Calculated properties

formula; symmetry; system; method; remark; result
TlOCl; Pmmn, #59; -; r²SCAN+rVV10; -; "shortest Tl–O bond length 2.21 angstrom; shortest Tl–Cl bond length 2.60 angstrom"
Sb2AsS2; C2/m, #12; Br_S, 4i site at (0.2, 0, 0.74), under the growth conditions most favorable for the defect; r²SCAN+rVV10 with HSE06 band edges; further charges may be stable; "E_f(q = +1, EF = E_VBM) 0.19 eV; E_f(q = 0, EF = E_VBM) 0.83 eV"
RbCu2VS4; Ama2, #40; Mg_Cu, on the 4a site, fractional coordinates 0, 0, 0.26; DD-RSH-CAM; -; "(+1/0) defect level above the top of the valence band 0.61 eV; (+1/0) defect level below the bottom of the conduction band 2.45 eV"
Ca2CuZn2P3; P63/mmc, #194; (10-12) surface plane, terminated by a half layer of Ca over Cu (out of CuP2), 2 P (out of CuP2), Zn, a half layer of Ca and Zn, from the bulk band edges; r²SCAN; -; E_vac − E_VBM 2.71 eV
alpha-quartz SiO2; P3221; Hf on Si's site next to interstitial F; r²SCAN; "Hf_Si–F_i(+1) can rearrange into a lower defect; the host may rearrange around Hf_Si–F_i(0); Hf_Si–F_i can rearrange into a lower defect; the host may rearrange around Hf_Si–F_i(+1)"; (+1/0) defect level above the top of the valence band -0.30 eV
CaTa2O(P4O13)(P2O7); C2/m, #12; N_O, Wyckoff position 8j (0.09, 0.38, 0.97); r²SCAN with HSE06 band edges; -; 300 K emission peak width (FWHM) for capture of a CBM electron by the 0 charge state 0.88 eV
Rb3Pr3P4S16; P-1, #2; Cl_S, on the 2i (0.27, 0.08, 0.7) site; r²SCAN+rVV10 with HSE06 band edges; 4f levels left out; "(+1/0) defect level above the top of the valence band 1.56 eV; (+1/0) defect level below the bottom of the conduction band 1.71 eV; (0/-1) defect level above the top of the valence band 1.63 eV; (0/-1) defect level below the bottom of the conduction band 1.64 eV"
α-Al2O3; R-3c; Nb on Al's site; HSE06; -; "(+2/+1) defect level above the top of the valence band 3.33 eV; (+2/+1) defect level below the bottom of the conduction band 4.76 eV; (+1/0) defect level above the top of the valence band 4.55 eV; (+1/0) defect level below the bottom of the conduction band 3.54 eV; (0/-1) defect level above the top of the valence band 6.63 eV; (0/-1) defect level below the bottom of the conduction band 1.46 eV"
CoTa2Se6; P-1, #2; -; r²SCAN+rVV10; -; volume per atom 22.0 A^3/atom
Ca2HfS4; Cmmm, #65; (110) surface plane, terminated by a half layer of Ca over S; r²SCAN; -; surface energy per unit area 0.67 J/m²
Na3SbO3; I-43m, #217; Sb_Na; r²SCAN with HSE06 band edges; -; full width at half maximum of the emission band at 300 K for hole capture at charge 0 0.58 eV
SrO3; Aea2, #41; N_O, on the 4a site, fractional coordinates 0, 0, 0.47; r²SCAN with HSE06 band edges; -; "(+1/0) defect level above the top of the valence band 1.21 eV; (+1/0) defect level below the bottom of the conduction band 3.27 eV; (0/-1) defect level above the top of the valence band 3.06 eV; (0/-1) defect level below the bottom of the conduction band 1.43 eV"